Q: What does r2SCAN+D4 give for Be3Cd12As2Se13 (space group I-4) (far pair)?
A: The E(pair) − E(isolated defects) is -0.119 eV.

Q: What does r2SCAN give for PtNi3Al4 (space group I4/mmm)?
A: The cell length a is 4.113 angstrom and the c-axis lattice parameter is 11.79 angstrom.

Task: estimate the r2SCAN+rVV10 result for the (101) facet of tetragonal Mn₂Pd₃ intermetallic (space group No. 139) (9.0 Å thick) (remark: not the ground state).
Answer: net magnetization 1.9 Bohr magnetons per atom

Q: What does HSE06 give for the (010) facet of orthorhombic SrCaGa₂ intermetallic (space group No. 38) (8.2 Å thick)?
A: The workfunction is 2.7 eV.

Q: What does optB88-vdW give for gold on the palladium site (Au(Pd)) in Cu3Au-type Cu₃Pd (1 in every 8 substituted) (remark: doubtful: it includes the strain energy of another functional's geometry)?
A: The ΔE_sub is 0.1 eV.

Task: estimate the PBEsol+SOC result for cubic HfNbMnCo intermetallic (space group No. 216).
Answer: net magnetization 0.3 Bohr magnetons per atom

Q: What does PBEsol give for the (11-20) facet of rhombohedral CoNiCu₃ intermetallic (space group No. 160) (3.7 Å thick)?
A: The workfunction is 4.6 eV.

Q: What does HSE06 give for monoclinic Ni₅MnPd₂Pt₄Fe₄ (space group No. 10) (remark: doubtful: it includes the strain energy of another functional's geometry)?
A: The ΔE_f is -0.4 eV/atom.

Task: estimate the PBEsol result for a (0001)-oriented rhombohedral scandium telluride Sc₂Te₃ surface (space group No. 167) (9.9 Å thick).
Answer: average nearest-neighbor distance 2.854 angstrom, height difference between the highest and lowest nuclei in the film 6.726 angstrom and shortest interatomic distance 2.811 angstrom

Task: estimate the PBEsol result for a neutral indium vacancy (V(In)) in InHf₂C MAX phase (space group No. 194) (supercell size: 32 atoms, reference: pure elements).
Answer: E_form 3.0 eV

Q: What does HSE06 give for the (100) facet of monoclinic PtNi₂ intermetallic (space group No. 12) (7.7 Å thick) (remark: doubtful: the cells may be in different spin or electronic states, so their differences needn't come from the stated change)?
A: The net magnetization is 0.9 Bohr magnetons per atom.

Q: What does PBEsol give for Cl substituting for F in SrCuF4 (space group I4/mcm) (1 in 16)?
A: The total spin magnetic moment of the cell is 4 μB and the largest atomic spin magnetic moment is 0.729 μB.

Q: What does PBEsol give for a neutral tantalum vacancy (V(Ta)) (next to 6 Co and 6 Ru) in monoclinic Ta₂NbRu₄Co₅ intermetallic (space group No. 6) (supercell size: 24 atoms, reference: pure elements)?
A: The E_form is 4.6 eV.

Task: estimate the PBEsol+SOC result for Fe2Mn (space group P-3m1).
Answer: density of states within about 0.4 eV of the Fermi energy 1.263 states/eV per atom, largest atomic spin magnetic moment 1.975 μB and magnitude of the largest atomic orbital magnetic moment 0.044 μB

Task: estimate the HSE06 result for orthorhombic MnLi₂Br₂Cl₂ (space group No. 25).
Answer: ΔE_f -1.7 eV/atom

Q: What does HISS give for orthorhombic Ta₂Ni₃Rh intermetallic (space group No. 38)?
A: The calculated electronic band gap is 0.0 eV.